Compound & System & Method & Remark & Hirshfeld partial charge on Ru in the reaction product [e] \\
\hline
gas-phase oxidative addition Ru(CH3)Cp(CO) + H2O → RuH(CH3)Cp(OH)(CO) & - & ωB97X-D3(BJ) & the path may end in a higher isomer of the product & 0.43 \\
gas-phase oxidative addition Ru(CH3)Cp(CO) + Cl2 → Ru(CH3)CpCl2(CO) & - & ωB97X-D3(BJ) & - & 0.43 \\
gas-phase oxidative addition Ru(PhEt) + CH4 → RuH(PhEt)(CH3) & PhEt: ethylbenzene & ωB97X-D3(BJ) & - & 0.32 \\
gas-phase oxidative addition Ru(PhEt) + PH3 → RuH(PhEt)(PH2) & PhEt: ethylbenzene & ωB97X-D3(BJ) & - & 0.18 \\